When a neutral C_i center in TiC (R-3m, No. 166) (biaxially strained by +3% in the (111) plane, cell of 32 atoms) is calculated with DFT-r2SCAN, the N(E) within ~0.4 eV of EF is 0.179 states/eV per atom.